First-principles data

Within HSE06, ZrRu2SiGe (I4mm) is found to have a formation enthalpy of -0.80 eV atom⁻¹.

SrAl2As2 (P63/mmc) was studied in PBEsol, where its bulk modulus K equals 59 GPa.